According to r2SCAN+rVV10, a Mo atom (in MoO2; bonded to 2 O, and to 2 Ge of the surface) of the adsorbed product of the step MoO2Cl* → MoO2* + Cl* (earlier: MoO2Cl2 dissociates at its bond to Cl) on clean Ge(100)-p(2×2) with buckled dimers (surface concentration Γ = 0.78 nm⁻²) (remark: the product may have lower forms) has a shortest Mo-O bond distance of 1.69 Å, a maximum bond distance r_max(Mo–O) of 1.88 Å, a closest Mo–Ge contact distance to the surface of 2.43 Å, a longest Mo–Ge bond length to the surface of 2.55 Å and a z coordinate relative to the highest non-hydrogen atom of the slab without adsorbate of 0.6 Å.